Simulation summary

transition-state theory on rev-vdW-DF2//r2SCAN+rVV10 (no better than guessing on published processes) gives the initial uptake of (2,4-dimethylpentadienyl)(ethylcyclopentadienyl)ruthenium after the inhibitor 3-hexyne (100 Pa; a full layer wherever it stays) on bare TiN(100) versus amorphous SiO2 with 4.1 OH per nm² (precursor at 10 Pa) (remark: this method missed its lab check on sticking probabilities; first steps on ideal surfaces, not a film's selectivity; one patch of a glass that a learned potential made; the limits are for a further step that takes 1 s or no time; the slab has a lower form; this approach missed its lab check on selectivity; uptake on SiO2 is rough; uptake on TiN(100) is rough) a lower-bound estimate of the decadic logarithm of the uptake-rate ratio of TiN(100) to SiO₂ at 150 °C of -10.3, a lower-bound estimate of the decadic logarithm of the uptake-rate ratio of TiN(100) to SiO₂ at 250 °C of -2.9, a log10(r_TiN(100)/r_SiO₂) upper bound (150 °C) of 2.4 and a log10(r_TiN(100)/r_SiO₂) upper bound (250 °C) of 1.2.